[DFT (r2SCAN)] Cu2 Sn1 (No. 129): formation energy = 0.04 eV/atom
[DFT (r2SCAN)] Al2 Mg3 Y2 (No. 65): formation energy = -0.26 eV/atom